Simulation summary

Within DFT-PBEsol, GeSiO$_{4}$ (Imm2) is found to have a relative energy vs. P$\bar{4}$21m ordering of 4.739 meV atom⁻¹.